When a (10-10)-oriented Co5Al surface [P-62m] (3.7 Å thick layer) is calculated with r2SCAN meta-GGA, the total magnetic moment per atom is 1.48 μ_B/atom.